Computed values

BLYP predicts that NbNiPt [Pmmn] (2 + 2 superlattice) has a volume of 15 Å³/atom.
MACE-MPA-0 (machine-learned potential) gives CaBi₂O₄ [C2/m] a volume of 18 Å³/atom.
r²SCAN predicts that HgGeBiSb [I2₁2₁2₁] (1 + 1 superlattice) has a volume of 33 Å³/atom.
r²SCAN gives BaCdSb2 [P4/nmm] a volume of 32 Å³/atom.
PBEsol predicts that MnCr [P4/mmm] (3 + 3 superlattice) has a volume of 11 Å³/atom.
PBEsol gives LaSc₃As₂P₂ [Cmmm] (1 + 1 superlattice) a volume of 21 Å³/atom.
r²SCAN gives Zr₂FeZn [P4/mmm] a volume of 18 Å³/atom.
PET-MAD-S 1.6 (machine-learned potential) gives LuScSe₂ [P3̄m1] (4 + 4 superlattice) a volume of 21 Å³/atom.